DFT results

compound, space group, system, method, remark, result
Ga4TeSe2S, No. 6, -, PBEsol+D3(BJ), -, mean electron effective mass 0.19 m_e
Pd2Si, No. 157, "Na incorporated on the Si sublattice (NaSi) (site 2 of 2), site fraction 1/9", optB88-vdW, doubtful: it includes the strain energy of another functional's geometry, substitution energy 1.44 eV
Pb2SnSeTe2 (11-20) surface, No. 156, 6.7 Å thick film, optB86b-vdW, -, electron affinity 4.14 eV
RuRhCo, I4mm, "(100) surface, 9.2 Å film", HSE06 hybrid DFT, doubtful: it includes the strain energy of another functional's geometry, surface energy 2.20 J/m2
TaNbMoAl9, No. 42, "neutral Al-site vacancy (VAl) (next to 8 Al, 2 Mo and 2 Ta), 36-atom supercell", r2SCAN+SOC, -, density of states within about 0.4 eV of the Fermi level 0.178 states/eV per atom
InAlP2, Cm, "Se substituting for P (site 1 of 6), 1 in 18", r2SCAN meta-GGA, doubtful, substitution energy 0.55 eV
Te4O9, No. 148, "Fe incorporated on the Te sublattice (FeTe) (6-fold site), site fraction 1/8", PBEsol+DMFT, -, largest lasting moment of a d shell in the paramagnet 2.968 μB; largest instantaneous moment of a d shell 3.225 μB
Cd2Zn2SeTe3, No. 115, -, HSE12, -, calculated widest gap near the Fermi level 1.920 eV; calculated gap between filled and empty levels 1.920 eV
Ta2W3S8Se2, No. 1, "vanadium incorporated on the Ta sublattice (site 2 of 2), site fraction 1/4", PET-MAD-S 1.6 (machine-learned potential), doubtful: it includes the strain energy of another functional's geometry, substitution energy 0.62 eV
YNi2CuGa4 (11-20) surface, No. 166, 8.1 Å thick film, r2SCAN+rVV10, -, calculated band gap 0.00 eV
IrCu, C2/m, -, PET-OMat-S (machine-learned potential), -, bulk modulus 216 GPa
In7Te, No. 225, "neutral N interstitial defect (N_i), 32-atom supercell", GGA-PBEsol, -, density of states within about 0.4 eV of the Fermi level 0.458 states/eV per atom
Co (0001) surface, No. 191, 10.4 Å thick film, DFT-LDA, -, density of states within about 0.2 eV of the Fermi level 0.975 states/eV per atom; spin polarisation near the Fermi level -58.20 %; largest spin moment on one atom 1.889 μB
Ag6InSb, No. 187, "Cd incorporated on the Ag sublattice (CdAg) (site 1 of 2), site fraction 1/18", PET-OMAD-S (machine-learned potential), -, substitution energy -0.03 eV
HfSi2C3, Imm2, "Lu substituting for Hf, 1 in 9", r2SCAN meta-GGA, -, net spin moment of the cell 0.998 μB; largest spin moment on one atom 0.186 μB
YHBrI, P63mc, "sheet, 1 layer", rVV10, -, formation energy -1.55 eV/atom
Ca2HfZrSb4, No. 10, "Bi incorporated on the Sb sublattice (BiSb) (next to 3 Ca, 1 Hf and 2 Zr), site fraction 1/16", PET-OMat-S (machine-learned potential), -, substitution energy 0.56 eV
AgIn (100) surface, No. 11, 13.0 Å thick film, DFT-LDA, doubtful: it includes the strain energy of another functional's geometry, surface energy 0.79 J/m2
Sn3Ge5Si4, No. 6, "B incorporated on the Si sublattice (BSi) (next to 3 Ge and 1 Si), 6.25% B substitution", r2SCAN meta-GGA, -, density of states within about 0.4 eV of the Fermi level 0.091 states/eV per atom
Hg2AsCl2, No. 12, "neutral As-site vacancy (VAs) (site 2 of 2), 40-atom supercell", r2SCAN meta-GGA, "doubtful: the moment doesn't fit the electron count, so bands are partly filled on this k-mesh", net spin moment of the cell 0.869 μB; largest spin moment on one atom 0.077 μB
NaAlP2Se6, -, sheet, r2SCAN meta-GGA, -, lattice constant a 6.455 Å; height between the outermost atoms 3.431 Å
Na4TcO5, No. 79, "neutral O-site vacancy (VO) (5-fold site), 30-atom supercell", HSEsol, -, density of states within about 0.4 eV of the Fermi level 0.347 states/eV per atom
Mo3S3Se2Te, P3m1, "Sb substituting for Te, 1 in 4", HSE06+D3(BJ), -, calculated gap between filled and empty levels 0.000 eV
In5AlN5As, No. 1, "Zn incorporated on the In sublattice (ZnIn) (site 3 of 5), site fraction 1/10", DFT-LDA, doubtful: it includes the strain energy of another functional's geometry, substitution energy 0.28 eV